crystal & system & method & work function [eV] \\
\hline
Ni$_{2}$AsSe$_{2}$ & two-dimensional crystal, two monolayers stacked with a 180° twist, selenium above arsenic & r2SCAN+D3(BJ) & 5.36 \\
Mn$_{2}$SSe$_{2}$ & two-dimensional crystal, bilayer, parallel stacking, Se over Se & HSE12s & 6.08 \\
Ni3GaTe2 & sheet, two layers, turned 180°, Te over Ni & rMS-RPBEl & 4.17 \\
indium suboxide & two-dimensional crystal, parallel-stacked bilayer, In on top of O & LDA & 4.36 \\